DFT results

Co4Fe3Ge2 [P-3m1] by r2SCAN -> shear modulus 93 GPa, Young's modulus 239 GPa
Sc16Co24Ir7As [C2/m] by r2SCAN -> shear modulus 58 GPa, Young's modulus 155 GPa
Mg3Rb4F10 [I4/mmm] by r2SCAN -> shear modulus 31.7 GPa, Young's modulus 81 GPa
β-Gd2B4O9 by r2SCAN -> shear modulus 87 GPa, Young's modulus 221 GPa